DFT results

Crystal & Symmetry & Case & Method & Work function [eV] & measured \\
\hline
orthorhombic Zr3Ni (010) surface & #63 & nonmagnetic calculation & DFT-r2SCAN & 4.0 & - \\
monoclinic Sb7Te (20-1) surface & #12 & - & r²SCAN+rVV10 & 4.5 & - \\
cubic BaCuSi (201) surface & #198 & - & DFT-PBEsol & 3.1 & - \\
rhombohedral Hf2N3H2 (0001) surface & #166 & - & r²SCAN+D4 & 2.0 & - \\
half-Heusler ScAuPb (100) surface & - & - & DFT-r2SCAN & 3.8 & - \\
tetragonal Fe2B & I4/mcm & (111) surface & DFT-r2SCAN & 4.3 & Fe2B (I4/mcm): work function 3.3 eV \\
TiSb2 & I4/mcm & (110) surface & DFT-r2SCAN & 5.0 & - \\
cubic MgTaCoOs (110) surface & #216 & - & DFT-r2SCAN & 4.5 & - \\
orthorhombic Ba2PdSn (001) surface & #59 & alternate slab termination & DFT-r2SCAN & 1.7 & - \\
orthorhombic CrB (131) surface & - & - & DFT-r2SCAN & 4.2 & CrB (Cmcm): work function 3.03 eV (298 K) \\
trigonal ScZr2N3 (10-13) surface & #164 & - & DFT-r2SCAN & 2.3 & - \\
hexagonal Hf3B4N (10-10) surface & #194 & - & DFT-r2SCAN & 3.5 & - \\